DFT results

Formula, Symmetry, Case, Theory, Result
AlAgSc, Amm2, -, r²SCAN, a 3.203 Å; b 4.512 Å; lattice parameter c 7.804 Å; mass per unit volume 5.294 g cm⁻³; mean nearest-neighbour distance 2.752 Å; average bond length from Al to its 3 closest atoms 2.603 Å
Al2PSb, C2/m, -, HSE12s, calculated Eg 0.00 eV
Mg5SrP4, P-3m1, -, PET-OMat-S+D3(BJ) (machine-learned potential), K0 63 GPa
Al2Ga5InP8, R3m, -, HSE06, calculated Eg 1.86 eV
Zn3STe2, Imm2, -, PBEsol+U, calculated Eg 1.09 eV
Mg6Te5S, Pm, -, EV93, average ε∞ 4.932; orientationally averaged refractive index in the long-wavelength limit 2.221
double perovskite Sr2AlTaO6, Fm-3m, at 4 GPa, vdW-DF-C09, calculated direct band gap 3.613 eV
GaSc3N4, Cmmm, -, PBEsol, heat of formation -1.57 eV/atom